Within LAK, LaLuW3O12 [Cc] is found to have a strong-absorption onset (α = 10 μm⁻¹) of 4.619 eV, a reflectance at 589 nm of 13.25 %, a n at 589 nm of 2.144, an absorption index k at 589 nm of 0.000, a n at 193 nm of 2.130 and an absorption index k at 193 nm of 1.052.

ZrCu3 [P63/mmc] was studied in HISS, where its computed bandgap energy equals 0.00 eV.

A neutral Hg vacancy (site 3 of 3) in Cd3Hg3SeTe5 [Pmm2] (24-atom cell) was studied in DFT-HSE06 (remark: doubtful: the run may have ended in a false, metastable or unconverged electronic or spin state), where its computed largest Eg near the Fermi energy equals 0.728 eV and its computed energy gap between occupied and unoccupied states equals 0.000 eV.

Within HSE03, a (10-11)-oriented surface of hafnium(IV) nitride [No. 166] (14.6-Å-thick slab) is found to have an E_vac − E_VBM of 5.75 eV.

Within DFT-r2SCAN, a neutral vacancy on the Ir sublattice (V_Ir) in K2IrO4 [No. 12] (28-atom supercell) is found to have a N(E) within ~0.4 eV of EF of 0.359 states/eV per atom, a spin polarization P close to the Fermi level of 61.54 % and a M_tot per cell of 0.998 μ_B.

Within DD-RSH-CAM, a substitutional As impurity at the Se site (As_Se) in AgAlGeSe4 [No. 82] (sublattice concentration 1/20) is found to have a computed largest Eg near the Fermi energy of 1.484 eV, a computed energy gap between occupied and unoccupied states of 1.484 eV, a M_tot per cell of 1 μ_B and a largest local magnetic moment (spin contribution) of 0.395 μ_B. Experimentally, undoped AgAlGeSe4 (phase not stated) has an optical gap of 2.02 eV (298 K).

CoPt2Ni2 [R3m] was studied in DFT-PBEsol, where its lowest optical-branch frequency at the BZ center (negative for an imaginary mode) equals 50.79 cm^-1.

Within HISS, Cu2CdSnS3Se [No. 8] (remark: doubtful) is found to have a computed largest Eg near the Fermi energy of 1.432 eV.

A (010) film of CaZr5N6 (slab thickness ca. 15 Å, Miller indices {110} in the underlying cubic lattice, As substitution at the outermost N positions) was studied in DFT-PBEsol, where its mean nearest-neighbour (NN) spacing equals 2.277 Å, its thickness d from the bottommost to the topmost atom equals 14.92 Å and its shortest interatomic distance between a substituted site and the remainder of the film equals 2.563 Å.

Within PET-OMAD-S (machine-learned potential), As substituting for Ge in SiGe [Pnnm] (1 in 16) is found to have a substitution energy E_sub of 0.39 eV.

A substitutional Lu impurity at the Sc site (Lu_Sc) in ScCu2O4 [No. 15] (sublattice concentration 1/4) was studied in DFT-PBEsol (remark: doubtful: it relaxed to a cell whose proportions differ from the given one's by over 8%), where its substitution energy E_sub equals -0.32 eV.

Ag substituting for Pt in Ru2PtCuAl2 [P4/mmm] (1 in 4) was studied in DFT-HSE06, where its substitution energy E_sub equals 1.69 eV.

A neutral vacancy on the F sublattice (V_F) (site 1 of 3) in a sheet of Ge2SnF8 (33-atom supercell) was studied in HISS (remark: doubtful), where its electron affinity equals 4.47 eV.

Within r²SCAN+SOC, a (10-10)-oriented surface of tantalum hemicarbide [No. 162] (17.1-Å-thick slab) is found to have an E_vac − EF of 3.51 eV.

Within DFT-r2SCAN, Sr6Al3GaAs8 [No. 1] is found to have a hole effective mass (harmonic mean over directions) of 0.311 m₀ and an E_mix (ref. Sr3Ga2As4 and Sr3Al2As4, both C2/c) of 0.275 meV/atom.

A (001) film of germanium ditelluride (thickness ≈ 12 Å, S substituted for the outermost Te) was studied in BEEF-vdW, where its computed minimum direct energy gap equals 0.537 eV.